First-principles data

Q: What does r2SCAN meta-GGA give for B at the Σ17 (530)[001] symmetric tilt boundary in bcc W (ground-state interstitial site, Γ = 1/0.88 atoms/nm²) (remark: this method missed its lab check)?
A: The segregation energy from an interstitial site in bulk W (negative if bound) is -3.97 eV.